Within PBE0-D3(BJ), the gas-phase reaction RuF5 + H2 → RuHF4 + HF (remark: not checked against measurements) is found to have a reaction enthalpy at 298 K of -90.9 kJ mol⁻¹ and a reaction entropy change at 298 K, 1 bar of 25 J/(mol K). Within CCSD(T)//ωB97X-D3(BJ), the gas-phase reaction MoCl5 + Si(NH2)(OSiH3)3 → Mo(NH2)Cl4 + SiCl(OSiH3)3 (second reactant: a molecular model of an amino group on oxide; surface modeled: silicon oxynitride) (remark: not checked against measurements) is found to have an enthalpy of reaction at 298 K of -55.5 kJ mol⁻¹. the gas-phase reaction Zn(tBu)2 → ZnH(tBu) + Me2C=CH2 was studied in CCSD(T)//PBE0-D3(BJ) (remark: not checked against measurements), where its reaction enthalpy at 298 K equals 81.5 kJ mol⁻¹. Within r2SCAN-D4//PBE0-D3(BJ), the gas-phase reaction Al(CH3)ClI → Al(CH3)Cl + I (remark: not checked against measurements) is found to have a reaction enthalpy at 298 K of 336.0 kJ mol⁻¹.